MgZnSiAl2 (I4mm), +2% uniaxial strain along [110] by PBEsol -> near-Fermi-level density of states (DOS, window half-width ≈ 0.2 eV) 0.325 states/eV per atom, ΔE vs. the undeformed cell 1.421 meV atom⁻¹, stress along the uniaxial loading direction (positive for tension) 1.395 GPa
TmZnIn (P63/mmc) by PBEsol -> near-Fermi-level density of states (DOS, window half-width ≈ 0.2 eV) 3.358 states/eV per atom, spin polarization near the Fermi level -86.18 %, largest local spin magnetic moment μ_spin 1.297 μ_B
GeSi₂C₂Sn (I4̄m2, tetragonal) by rVV10 -> near-Fermi-level density of states (DOS, window half-width ≈ 0.2 eV) 0.109 states/eV per atom
Hf₂Mn₂N (Cmmm, orthorhombic), same cell size and shape as Hf₂Ti₂N by PBEsol -> near-Fermi-level density of states (DOS, window half-width ≈ 0.2 eV) 0.818 states/eV per atom, spin polarization near the Fermi level -21.33 %, G_VRH 60.41 GPa, isotropic Young's modulus in the Voigt–Reuss–Hill (VRH) scheme 132.8 GPa, largest local spin magnetic moment μ_spin 2.680 μ_B, ν_VRH 0.099
InGa₂ (I4/mmm, tetragonal), biaxially strained by +3% in the (001) plane by PBEsol -> near-Fermi-level density of states (DOS, window half-width ≈ 0.2 eV) 0.421 states/eV per atom, average Fermi velocity 13.51 10⁵ m/s
HfTi₃Bi₂P₂ (P3m1, trigonal) by SCAN+rVV10 -> near-Fermi-level density of states (DOS, window half-width ≈ 0.2 eV) 0.328 states/eV per atom
ZrMo₂ (Fd3̄m, cubic), same cell size and shape as ZrCo₂ by r2SCAN+rVV10 -> near-Fermi-level density of states (DOS, window half-width ≈ 0.2 eV) 0.564 states/eV per atom
Fe2CoNi (P4/mmm), -4.5% biaxial strain in the (110) plane by LDA (VWN) -> near-Fermi-level density of states (DOS, window half-width ≈ 0.2 eV) 1.134 states/eV per atom, average Fermi velocity 2.436 10⁵ m/s, spin polarization near the Fermi level -59.04 %, largest local spin magnetic moment μ_spin 2.506 μ_B
LaMnSiN (P4/nmm, tetragonal), under uniaxial strain of -3.6% in the [001] direction by LDA -> near-Fermi-level density of states (DOS, window half-width ≈ 0.2 eV) 0.411 states/eV per atom, spin polarization near the Fermi level 24.27 %, largest local spin magnetic moment μ_spin 1.210 μ_B, spin-orbit-induced magnetic anisotropy energy (positive for an easy axis) 0.040 meV atom⁻¹, MAE density (easy axis if positive) 0.442 MJ/m³, orbital part of the moment on the most strongly magnetic element 0.039 μ_B
L12 HfPt₃ (Pm3̄m, cubic) by HSE06 -> near-Fermi-level density of states (DOS, window half-width ≈ 0.2 eV) 0.045 states/eV per atom
RuNi₃Pt₂ (P3m1, trigonal) by GAM -> near-Fermi-level density of states (DOS, window half-width ≈ 0.2 eV) 1.605 states/eV per atom, spin polarization near the Fermi level -49.30 %, largest local spin magnetic moment μ_spin 0.783 μ_B
Cu₂SnSb (P6̄m2, hexagonal), same cell size and shape as Ni₂SnSb by r²SCAN -> near-Fermi-level density of states (DOS, window half-width ≈ 0.2 eV) 0.333 states/eV per atom
Pb₂RuTaO₆ (P4/mmm, tetragonal), 10 GPa by PBEsol -> near-Fermi-level density of states (DOS, window half-width ≈ 0.2 eV) 0.327 states/eV per atom, spin polarization near the Fermi level -27.63 %, largest local spin magnetic moment μ_spin 0.466 μ_B
HfFeBC (P4/nmm), +4.5% biaxial strain in the (001) plane by OFR2 (remark: not the ground state) -> near-Fermi-level density of states (DOS, window half-width ≈ 0.2 eV) 0.335 states/eV per atom, spin polarization near the Fermi level -50.66 %, largest local spin magnetic moment μ_spin 1.447 μ_B
Mg₃Pd₄Al₂ (P3̄m1, trigonal), same cell size and shape as Mg₃Pd₄Hg₂ by revTPSS (remark: doubtful) -> near-Fermi-level density of states (DOS, window half-width ≈ 0.2 eV) 0.381 states/eV per atom
HfTi₂C (Cmmm, orthorhombic) by MS2 -> near-Fermi-level density of states (DOS, window half-width ≈ 0.2 eV) 0.747 states/eV per atom, average Fermi velocity 2.991 10⁵ m/s
Mn₂Fe₅Pt₃ (P2/m, monoclinic), same cell size and shape as Mn₂Fe₅Ni₃ by PBEsol+SOC (remark: doubtful) -> near-Fermi-level density of states (DOS, window half-width ≈ 0.2 eV) 1.263 states/eV per atom, largest local spin magnetic moment μ_spin 1.678 μ_B, maximum absolute local orbital moment 0.076 μ_B
Ti2NiAl2 (R3m) by EV93 -> near-Fermi-level density of states (DOS, window half-width ≈ 0.2 eV) 0.809 states/eV per atom
In4NAs3 (Pmm2), +1.5% biaxial strain in the (001) plane, other dimensions held by PBEsol -> near-Fermi-level density of states (DOS, window half-width ≈ 0.2 eV) 0.049 states/eV per atom, ΔE vs. the undeformed cell 4.507 meV atom⁻¹, average in-plane normal stress (+ tensile, − compressive) 2.017 GPa
PdSn₄ (Ccce, orthorhombic), under biaxial strain of +3% in the (001) plane, other dimensions fixed by LDA (remark: doubtful) -> near-Fermi-level density of states (DOS, window half-width ≈ 0.2 eV) 0.448 states/eV per atom
ScPtAgAl (F4̄3m, cubic), same cell size and shape as ScPtCuAl by r2SCAN+D3(BJ)-ATM -> near-Fermi-level density of states (DOS, window half-width ≈ 0.2 eV) 0.407 states/eV per atom, average Fermi velocity 6.170 10⁵ m/s
Fe₅Si (P3̄m1, trigonal) by PBEsol -> near-Fermi-level density of states (DOS, window half-width ≈ 0.2 eV) 0.789 states/eV per atom, spin polarization near the Fermi level -16.50 %, largest local spin magnetic moment μ_spin 2.323 μ_B
MoPd4Ag (Pmmm), -1.2% biaxial strain in the (010) plane by PBEsol -> near-Fermi-level density of states (DOS, window half-width ≈ 0.2 eV) 0.601 states/eV per atom, ΔE vs. the undeformed cell 3.462 meV atom⁻¹, average in-plane normal stress (+ tensile, − compressive) -3.179 GPa
SeO2Br2 (P4/mmm) by mBEEF -> near-Fermi-level density of states (DOS, window half-width ≈ 0.2 eV) 0.572 states/eV per atom
δ-tungsten mononitride (P6̄m2, hexagonal), under uniaxial strain of +1.5% in the [0001] direction by PBEsol -> near-Fermi-level density of states (DOS, window half-width ≈ 0.2 eV) 0.513 states/eV per atom, average Fermi velocity 7.201 10⁵ m/s, ΔE vs. the undeformed cell 3.389 meV atom⁻¹, stress along the uniaxial loading direction (positive for tension) 7.470 GPa
Os₂O₂BrCl₃ (C2, monoclinic) by LDA -> near-Fermi-level density of states (DOS, window half-width ≈ 0.2 eV) 0.256 states/eV per atom
RhRu₆Pt (P6̄m2, hexagonal), same cell size and shape as RhCo₆Pt by PBEsol -> near-Fermi-level density of states (DOS, window half-width ≈ 0.2 eV) 0.753 states/eV per atom, G_VRH 300.0 GPa, isotropic Young's modulus in the Voigt–Reuss–Hill (VRH) scheme 785.6 GPa, elastic constant C11 1125 GPa, elastic constant C12 479.6 GPa, elastic constant C13 430.6 GPa
NbRu₃ (I4/mmm, tetragonal), under uniaxial strain of -3.6% in the [001] direction by r2SCAN+rVV10 -> near-Fermi-level density of states (DOS, window half-width ≈ 0.2 eV) 1.039 states/eV per atom, average Fermi velocity 4.558 10⁵ m/s, ΔE vs. the undeformed cell 15.38 meV atom⁻¹, stress along the uniaxial loading direction (positive for tension) -8.752 GPa
Nb6AlSnC2 (Fm-3m) by HISS -> near-Fermi-level density of states (DOS, window half-width ≈ 0.2 eV) 1.188 states/eV per atom
MoAl₄ (I4/m, tetragonal) by WC -> near-Fermi-level density of states (DOS, window half-width ≈ 0.2 eV) 0.512 states/eV per atom
CaIrO3 (P6322), +0.5% biaxial strain in the (0001) plane by HISS -> near-Fermi-level density of states (DOS, window half-width ≈ 0.2 eV) 0.373 states/eV per atom, ΔE vs. the undeformed cell 0.456 meV atom⁻¹, average in-plane normal stress (+ tensile, − compressive) 1.060 GPa
Ti₂TaCu₆ (P6/mmm, hexagonal), 4.5 GPa by revTPSS -> near-Fermi-level density of states (DOS, window half-width ≈ 0.2 eV) 0.483 states/eV per atom